Formula & Symmetry & Case & Method & Remark & Result \\
\hline
diffusion of subsurface N toward the stepped Ru(10-15) surface & - & nitrogen overlayer of 9.9 atoms/nm² (10 per cell), most loosely bound atom migrating from its most stable interstitial site in the top 2.15 Å to its most stable adsorption site, others left adsorbed & RPBE + harmonic transition-state theory on rescaled rev-vdW-DF2 geometries and vibrations & not checked against measurements; rough, as the saddle is mainly a motion of other atoms; the saddle leads to a state with another adatom moved & log10 k (k in s⁻¹) at 200 °C -1.7; log10 k (k in s⁻¹) at 300 °C 0.9; log10 k (k in s⁻¹) at 400 °C 2.7 \\
theta-TaN(0001) terminated by Ta & - & ordered monolayer of the carboxylic acid C7H6O2 (R-COOH → RCOO* + ½ H2, R = phenyl), Γ = 3.36 molecules nm⁻², 1/cell & r2SCAN+rVV10 on rev-vdW-DF2 geometries & not checked against measurements & φ (uncoated substrate) 5.24 eV \\
single interstitial Zn atom in a-Na2Si2O5 & - & charge state 0, averaged over the lowest-energy site in each cell & HSE06 on r2SCAN geometries & not checked against measurements; a learned potential made the glass & solution energy referenced to the isolated Zn atom 0.38 eV \\
monoclinic hafnium oxide & - & Nb substituting for Hf complexed with Si substituting for Hf, charge -1, spin 1, about C1 symmetry, nucleus: Si with 5 O at 1.69 to 1.86 Å, part of the defect, 3.26 Å from the atom with the most spin & DFT-HSE06 & the isotropic part lacks core polarization & ²⁹Si principal hyperfine coupling constant (smallest in magnitude) -42.8 MHz; intermediate-magnitude principal value of the ²⁹Si hyperfine tensor -43.3 MHz; silicon-29 hyperfine interaction along the principal axis of strongest coupling -46.4 MHz \\
Al3 Ir1 (0001) surface & P6_3/mmc & Na3As-type structure, 15.5 Å slab, relaxed in the 1×1 cell, cut between atomic planes 1.24 Å apart, with Al outermost on both sides, for the Ir atom 1.29 Å below the outermost atom & DFT-r2SCAN & r2SCAN probably overstates the clean faces' magnetism; may depend on the slab's thickness & outward relaxation relative to the bulk-terminated position -0.05 angstrom; in-plane displacement from the bulk position 0.00 angstrom; net Bader charge -5.04 e; minimum Ir-Al distance 2.476 angstrom; atomic moment μ_at 0.15 Bohr magnetons \\
a-In–Ga–Zn–O with cation ratio In:Ga:Zn = 1:3:6 & - & Ga atom (bonded to 5 O; 3.55 Å from the defect) at interstitial H (charge -1; as H on metal; nearest metals Zn at 1.6 Å, Zn at 1.8 Å, Zn at 2.6 Å, Ga at 2.9 Å and Ga at 3.4 Å) & HSE06 on r2SCAN geometries & such values missed their lab check; a learned potential made the glass; usually not the lowest form at this charge; includes a lasting rearrangement of the glass; the sign means little, as η is near 1 & nuclear quadrupole coupling constant C_Q of ⁷¹Ga 11.7 MHz \\
the aqueous cleavage of the W-O bond of WO2(OH)-OWO2OH (a cluster model of WO3) by HF2⁻ & - & 3 further explicit waters, etchant at 1 mol/L, a path on which the metal first binds the new group & r2SCAN-D4/SMD//B3LYP-D4 & this method missed its lab check; the change with temperature is unreliable; the metal has fewer neighbors than in many solids, so may react far more easily than its film; the metal may hold too few waters; ωB97M-V's barriers on metals are below measured ones; forms with a further bridge, which can be much lower, were left out & per-bond log10 TST rate (rate in s⁻¹) for 1 M etchant at T = 80 °C 5.1 \\
bare Ge(001)-2×1 & - & band of the symmetric Ge-H stretch of GeH3 bonded to Ge (one mode per cell) at the reacting site after the step GeH4(g) → GeH3* + H* (at the two atoms of one dimer (bare Ge and bare Ge)), 2.6 nm² surface cell & DFT-PBEsol & the product may have lower forms & harmonic normal-mode frequency 2057 cm-1 \\
[Zr(C2H3O2)(OH)(H2O)5]²⁺ dissolved in water & - & dodecahedral, singlet, ligand bound by 2 carboxyl O; ligand, in any protonation state: acetate & ωB97M-V/SMD//B3LYP-D4 with no outer waters & - & partial charge on Zr from IAO population analysis 1.80 e; q_IAO(OAc) -0.51 e; average IAO charge per water ligand 0.22 e; q_IAO(OH ligand) -0.38 e; q_IAO(most positive H) 0.448 e \\
4H-silicon carbide & - & Au substituting for Si, 4H structure, Si h-site, defect charge +1, spin state S = 1, approximate point group Cs & r2SCAN on HSE06 geometries & the ground state is unsure & summed spin population Σρ(Au) 0.38 electrons; summed spin population Σρ(C) 1.46 electrons; summed spin population Σρ(Si) 0.16 electrons \\
GaAs(110):OH,H (one OH per top Ga, one H per top As) & - & etch step *Ga + *AsH + HF(g) + NH3(g) → *Ga-F + *AsH-H + NH3(g) (HF splitting its H-F bond over Ga and AsH, with NH3 as the proton's relay), 1.35 nm² supercell & ωB97M-V//r2SCAN+rVV10 & not checked against measurements; the surface is metastable, as it has a lower form & barrier height above an intermediate 2.12 eV; apparent activation barrier relative to the separated reactants 0.71 eV \\
zinc telluride (ZnTe) & - & O hopping between interstitial positions, path: the lowest for long-range travel, charge -2 & DFT-PBEsol & not checked against measurements & lowest principal value of the elastic dipole difference, saddle point minus orientation-averaged ground state (positive = expansive) -9.9 eV; intermediate principal value of the saddle-point elastic dipole tensor relative to the orientation-averaged ground state (positive = expansive) -6.8 eV; largest principal value of the saddle-point elastic dipole tensor relative to the orientationally averaged ground-state dipole tensor (positive for lattice expansion) 5.1 eV \\